First-principles data

Si, Nb$_{i}$, charge +2, spin 3/2, about Td symmetry, nucleus: Si with 4 Si at 2.35 to 2.44 Å and 1 Nb at 2.79 Å, 2.79 Å from the atom with the most spin, mean of 6 alike
functional: DD-PBE0 on HSE06 geometries
remark: sensitive to the k-mesh; the isotropic part lacks core polarization
isotropic part of the ²⁹Si hyperfine tensor: -1.02 MHz
anisotropic ²⁹Si hyperfine constant b (A∥ = a + 2b): -4.42 MHz

4H-SiC (space group P63mc), F on C's site next to N on C's site, 4H polytype, charge +1, spin 1/2, on the hexagonal site of C and the quasi-cubic site of C, about C1 symmetry, nucleus: Si with 3 C at 1.86 to 1.90 Å, with the most spin
functional: r2SCAN on HSE06 geometries
remark: this charge is never the stable one; the isotropic part lacks core polarization
isotropic part of the ²⁹Si hyperfine tensor: -446 MHz
anisotropic ²⁹Si hyperfine constant b (A∥ = a + 2b): -53.2 MHz